First-principles data

When a manganese atom occupying a vanadium lattice site (Mn_V) in AlB2-type VB2 [P6/mmm, #191] (1 in 8) is calculated with r2SCAN+rVV10 (remark: doubtful), the substitutional energy is 1.7 eV.
We ran DFT-r2SCAN on Ge substituting for Sb (next to 3 Al and 1 In) in InAlSb2 [R3m] (1 in 14) (remark: doubtful) and found that its substitutional energy is 0.9 eV.
We ran PET-OMAD-S+D3(BJ) (machine-learned potential) on a gallium atom occupying a tin lattice site (Ga_Sn) in TiSnS4 [Imma, #74] (1 in 6) and found that its substitutional energy is 0.4 eV.
We ran DFT (LDA) on I substituting for Se (8-fold site) in Cu3Se2 [Cmm2] (1 in 12) (remark: doubtful: it includes the strain energy of another functional's geometry) and found that its substitutional energy is 0.2 eV.
We ran DFT-r2SCAN on a boron atom occupying a silicon lattice site (B_Si) (site 1 of 8) in Si8C7Ge [Pm, #6] (1 in 16) and found that its substitutional energy is 0.8 eV.
We ran DFT-PBE on a zinc atom occupying a lithium lattice site (Zn_Li) in antifluorite Li2O (1 in 16) and found that its substitutional energy is 3.8 eV.
When an arsenic atom occupying a sulfur lattice site (As_S) in sulvanite Cu3TaS4 (1 in 16) is calculated with PET-OMat-S (machine-learned potential), the substitutional energy is 1.8 eV.
We ran DFT (LDA) on Al substituting for Si (site 1 of 3) in SnSi3Ge4 [Cm] (1 in 12) (remark: doubtful: it includes the strain energy of another functional's geometry) and found that its substitutional energy is 0.2 eV.